Computed values

Calculations on Ca₂SrSbN (P4/mmm) with r2SCAN with spin–orbit coupling (remark: The undoped crystal's own electrons and holes change the coefficient by 10 μV/K or more up to 10¹⁸ per cm³ at 600 K and up to 10¹⁹ at 900 K, and the second set's often at heavier doping and lower temperature too. Those values hang on the gap, and on giving electrons and holes the same relaxation time. r2SCAN usually makes a gap too narrow. HSE06 gives these bands a gap of 0.87 eV) yield an electrical conductivity per relaxation time σ/τ of the undoped material at 300 K of 5.3e-05 ×10¹⁸ per Ω m s, an electrical conductivity per relaxation time σ/τ of the undoped material at 600 K of 0.023 ×10¹⁸ per Ω m s and an electrical conductivity per relaxation time σ/τ of the undoped material at 900 K of 0.23 ×10¹⁸ per Ω m s.

With r2SCAN with spin–orbit coupling, we obtain for Ag₂Te₄O₁₁ (P-1) (remark: The holes are so heavy that they may hop rather than move in bands, which the calculation assumes) an intrinsic electrical conductivity in the most conductive direction divided by the relaxation time at 900 K of 0.00019 ×10¹⁸ per Ω m s, a second-highest principal conductivity over scattering time at 900 K without doping of 9.6e-05 ×10¹⁸ per Ω m s and an undoped electrical conductivity normalised by relaxation time τ (third principal axis, 900 K) of 5.7e-05 ×10¹⁸ per Ω m s.

With HSE06 with spin–orbit coupling, we obtain for BiKSe₂ (R-3m) an intrinsic a-axis conductivity normalised by the relaxation time τ at 900 K of 0.024 ×10¹⁸ per Ω m s and an undoped electrical conductivity over relaxation time along the c axis at 900 K of 0.0017 ×10¹⁸ per Ω m s.

Calculations on Ag3PTe4 (Pmn21) with HSE06 with spin–orbit coupling yield an undoped electrical conductivity over relaxation time along the c axis at 300 K of 2e-05 ×10¹⁸ per Ω m s, an undoped electrical conductivity over relaxation time along the c axis at 600 K of 0.0099 ×10¹⁸ per Ω m s and an undoped electrical conductivity over relaxation time along the c axis at 900 K of 0.11 ×10¹⁸ per Ω m s.